transition-state theory on rev-vdW-DF2//r2SCAN+rVV10 (no better than guessing on published processes) predicts that the initial uptake of AlCl3 after the inhibitor (dimethylamino)trimethylsilane (100 Pa; a full layer wherever it stays) on bare Ru(0001) surface relative to amorphous SiO2 with 4.1 OH nm⁻² (p_precursor = 10 Pa) (remark: this method missed its lab check on sticking probabilities; first steps on ideal surfaces, not a film's selectivity; one patch of a glass that a learned potential made; the limits are for a further step that takes 1 s or no time; the reference surface relaxed to a lower form; the slab has a lower form; this approach missed its lab check on selectivity; uptake on Ru(0001) is rough; uptake on SiO2 may be too high) has a lower limit of log10 of the uptake-rate ratio Ru(0001)/SiO2 at 150 °C of 2.1 and an upper limit of log10 of the uptake rate on Ru(0001) over that on SiO2 at 150 °C of 11.1.